Simulation summary

HSE06 gives interstitial O near the interface of SiO2 on Si(110) (1.2 Å into the Si from interface 2, bonded to 2 Si at charge 0, bonded to 2 Si at charge -2, Fermi level at the VBM of Si, against O2 molecules) (remark: one site in one model; not checked against measurements) a defect formation energy E_f for q = 0 of -3.49 eV.
HSE06 predicts that an O atom (bonded to 1 Al at 1.99 Å and 3 Ga at 2.02 to 2.06 Å; 2.6 Å from the defect's centre; 1.2 Å into the β-Ga2O3 from the interface) at an O vacancy (charge 0; 3.1 Å into the β-Ga2O3 from the interface) in a stack of non-crystalline Al2O3 on the (-201) plane of beta-phase Ga2O3 (remark: one small model of the interface; the glass has partly ordered) has an IAO partial charge on O in the ground state of -0.76 e.